| Crystal | Space group | System | Method | Remark | Result | expt. |
|---|---|---|---|---|---|---|
| rock-salt ScSe | Fm-3m | -4.5% biaxial strain in the (111) plane | SevenNet-0 (machine-learned potential) | - | strain energy per atom 19.70 meV per atom; avg. in-plane stress (+ = tension) -3.585 GPa | - |
| Ta$_2$W$_7$ | P$\bar{3}$m1 | - | PET-OMat-S (machine-learned potential) | without LO-TO splitting | highest Γ-point phonon frequency 194 cm-1 | - |
| YbFe$_2$Ge$_2$ | I4/mmm | AFM stacking of FM (001) layers | PBEsol+SOC | doubtful: it includes the strain energy of another functional's geometry | energy relative to the ferromagnetically initialized state -25.49 meV per Fe atom | - |
| S | C2/c | - | HSE06+D3 | - | computed lowest direct bandgap 3.158 eV | - |
| ZnSc$_2$HfO$_6$ | P$\bar{6}$m2 | - | HSE | doubtful | computed VBM–CBM gap 1.13 eV | - |
| FeMn$_2$Si$_2$ | Immm | - | HSE | doubtful: it relaxed to a cell whose proportions differ from the given one's by over 8% | cell volume per atom 14.0 Å^3/atom | - |
| Mg$_3$Pd$_4$Sn$_2$ | P$\bar{3}$m1 | - | r²SCAN | - | near-Fermi-level density of states (DOS, window half-width ≈ 0.2 eV) 0.286 states/eV per atom | - |
| Au$_3$Cu | Pmmn | - | r²SCAN | - | formation energy per atom -0.01 eV/atom | Au3Cu (phase not stated): formation enthalpy -16.1 kJ/mol (298 K) |
| B3AlSb4 | Amm2 | - | r²SCAN | - | S-wave velocity of the polycrystalline material 3.353 km/s; θ$_D$ from elastic constants 399.6 K | - |
| AgAlSiTe$_4$ | I$\bar{4}$ | +2.4% strain along [001], no Poisson relaxation | r²SCAN | - | harmonic average of the effective mass of holes over crystal directions 0.346 mₑ; strain energy per atom 2.586 meV per atom; uniaxial stress (+ tensile, − compressive) 1.121 GPa | - |
| Cu$_6$PbWTe$_8$ | F$\bar{4}$3m | - | SG4 | - | computed VBM–CBM gap 0.00 eV | - |
| BaTaO$_2$ | C2/m | - | vdW-DF-C09 | - | cell volume per atom 14.4 Å^3/atom | - |